First-principles data

formula, system, method, remark, harmonic vibrational frequency (intensity-weighted average) [cm^-1]
α-cristobalite SiO₂(101) surface with 4.9 single silanol groups per nm², "band of the antisymmetric deformation of CH3 bonded to O (4 modes per cell) at the reacting site after the step O-Hf(OMe)3* → O-HfH(OMe)2* + H2C=O (earlier: Hf(OMe)4 monomer binds at O-H and loses OMe as MeOH), cell covering 1.6 square nanometres", rev-vdW-DF2, such values missed their lab check in r2SCAN+rVV10; the product may have lower forms, 1442